compound  symmetry  system  method  remark  result
YMg<sub>5</sub>Ba<sub>4</sub>(110) slab  P4/mmm, No. 123  t<sub>film</sub> = 8.7 Å  optB88-vdW  doubtful: it includes the strain energy of another functional's geometry  γ<sub>surf</sub> 0.70 J/m²
L12 Pd<sub>3</sub>Ti  -  manganese at the titanium position, 1-in-8 replacement  DFT (PBEsol)  -  ΔE<sub>sub</sub> 1.37 eV
Mg<sub>3</sub>SSe<sub>2</sub>  Cc, No. 9  -  DFT (PBEsol)  -  volume 24.9 Å3/atom
PdGa3  Cmcm  -  r2SCAN meta-GGA  -  a 3.510 angstrom; unit cell dimension b 8.991 angstrom; c-axis lattice parameter 8.368 angstrom; mass per unit volume 7.937 g/cc; mean distance to the closest neighbouring atom 2.536 angstrom; shortest interatomic distance 2.524 angstrom
MoTa<sub>4</sub>S<sub>3</sub>Se<sub>7</sub>  Cm, No. 8  phosphorus at the sulfur position (site 3 of 3), 1-in-9 replacement  BEEF-vdW  -  electronic density of states near the Fermi level (within about 0.4 eV) 0.545 states/eV per atom
Sn4AsSeS2  P2/m  neutral As-on-Se antisite, 32-atom cell  r²SCAN+rVV10  -  electronic density of states near the Fermi level (within about 0.4 eV) 0.349 states/eV per atom
Tl<sub>3</sub>BS<sub>3</sub>  P2<sub>1</sub>/m, No. 11  aluminum at the boron position, 1-in-4 replacement  rVV10  -  ΔE<sub>sub</sub> -0.87 eV
NiPt<sub>2</sub>Y<sub>3</sub>  P2<sub>1</sub>/m, No. 11  neutral platinum vacancy (next to 2 Ni and 7 Y), 24 atoms per supercell  HSE06 hybrid DFT  -  electronic density of states near the Fermi level (within about 0.4 eV) 0.560 states/eV per atom
ScZnIn2  -  (001) film, about 7 Å thick ({0001} on the underlying hexagonal axes)  optB88-vdW  -  work function 4.18 eV
L12 zirconium trialuminide(111) slab  -  t<sub>film</sub> = 4.7 Å  TASK  doubtful  electronic density of states near the Fermi level (within about 0.2 eV) 0.387 states/eV per atom
Co4BC  Fdd2  -  DFT (PBEsol)  doubtful: the cell and its end members may not have kept one structure  E<sub>mix</sub> (ref. Co<sub>2</sub>C and Co<sub>2</sub>B, both Pnnm) 29.19 meV/atom
W<sub>2</sub>V<sub>5</sub>Ti  I4/mmm, No. 139  tantalum at the titanium position, 1-in-4 replacement  HSE06 hybrid DFT  -  electronic density of states near the Fermi level (within about 0.4 eV) 1.007 states/eV per atom
CrWCN  P3m1  -  OFR2  doubtful: it includes the strain energy of another functional's geometry  ΔH<sub>f</sub> -0.37 eV/atom
SrNaAs  F-43m, No. 216  -  DFT (PBEsol)  -  lowest zone-center optical phonon frequency (negative if imaginary) 148.2 cm⁻¹
GaMnV  I4mm, No. 107  -  MACE-MPA-0 (machine-learned potential)  without LO-TO splitting  highest phonon wavenumber at q = 0 (without LO–TO splitting) 273 cm⁻¹
PdHf<sub>2</sub>Ge<sub>2</sub>  P4/mbm, No. 127  aluminum at the germanium position, 1-in-12 replacement  r2SCAN meta-GGA  -  electronic density of states near the Fermi level (within about 0.4 eV) 0.367 states/eV per atom
Ta2Sn3Se10  P-1  neutral Se-on-Sn antisite (site 2 of 2), 30-atom cell  GAM  -  electronic density of states near the Fermi level (within about 0.4 eV) 0.261 states/eV per atom
Nb<sub>8</sub>Ta  -  (100)-oriented film, ~10 Å thick  DFT (PBEsol)  -  a 3.270 angstrom; unit cell dimension b 9.821 angstrom; mean distance to the closest neighbouring atom 2.762 angstrom; thickness excluding van der Waals radii 7.878 angstrom
La<sub>2</sub>H<sub>2</sub>Cl<sub>3</sub>I  P3m1, No. 156  neutral native chlorine interstitial, 32 atoms per supercell  r²SCAN+D3(BJ)  -  net magnetic moment of the simulation cell (spin only) 1 Bohr magnetons; max. atomic spin moment m<sub>s</sub> 0.413 Bohr magnetons
AlGaBAs<sub>2</sub>P  C2, No. 5  -  vdW-DF2  doubtful: it includes the strain energy of another functional's geometry  E<sub>mix</sub> (ref. GaAlBP<sub>3</sub> and GaAlBAs<sub>3</sub>, both Imm2) 13.99 meV/atom
KSrRhH6  F-43m  neutral H vacancy, 36-atom cell  MS2  -  net magnetic moment of the simulation cell (spin only) 1 Bohr magnetons; max. atomic spin moment m<sub>s</sub> 0.354 Bohr magnetons
BaMg2As2  I4/mmm  (100) surface, 17.2 Å film  TASK  -  valence band maximum below the vacuum level 3.80 eV
Ni<sub>3</sub>Ge<sub>2</sub>(0001) slab  R-3m, No. 166  t<sub>film</sub> = 18.3 Å  r2SCAN meta-GGA  -  mean distance to the closest neighbouring atom 2.384 angstrom; height difference between the highest and lowest nuclei in the film 16.77 angstrom; shortest interatomic distance 2.329 angstrom
Be<sub>4</sub>NaAs<sub>3</sub>  P4/mmm, No. 123  lithium at the sodium position, 1-in-8 replacement  HSE06 hybrid DFT  -  ΔE<sub>sub</sub> 0.38 eV